Computed values

Compound; Space group; Case; Functional; Remark; Result
MoNbN; P4/nmm, #129; biaxial ε∥ = -1%, (001) plane; HSE06; -; computed E_gap 0.00 eV
La2GaAl2Ge; Amm2; -; HISS; -; N(E) within ~0.4 eV of EF 0.340 states/eV per atom
ordered Zn0.2Hg0.8S0.8Te0.2; I-4, #82; -; MACE-MPA-0 (machine-learned potential); without LO-TO splitting; highest optical phonon frequency at Γ 249 cm^-1
ordered Sc0.25In0.5Al0.25N; Amm2, #38; -; HSE06; -; computed smallest direct gap 2.352 eV
Sb3O4I; P4/mmm, #123; -; MACE-MPA-0 (machine-learned potential); -; "modulus of rigidity (Hill average) 31.27 GPa; Hill-averaged Young's modulus 82.66 GPa; C11 137.4 GPa; C12 81.78 GPa; C13 42.43 GPa; C33 106.4 GPa"
Ge2SiC; P-4m2, #115; -; HSEsol; -; computed E_gap 0.00 eV
TiNa2TeO6; Fm-3m, #225; -; r²SCAN; doubtful; harmonic average of the effective mass of holes over crystal directions 1.357 m0
MgTlP; P4/nmm; -; PBEsol; doubtful: the gap is so narrow that the bands may be crossed or inverted; computed smallest direct gap 0.583 eV
Ba2CdWO6; I4/m; -; N12-SX; doubtful; harmonic average of the effective mass of holes over crystal directions 0.846 m0
Ga2CuPdHf; I-4m2, #119; -; PBEsol; -; N(E) within ~0.2 eV of EF 0.669 states/eV per atom
HfSi2GeO8; Immm; -; PBEsol; -; V/N 9.4 Å3/atom
Au3RbS2; P-3m1, #164; -; r²SCAN; -; V/N 28.2 Å3/atom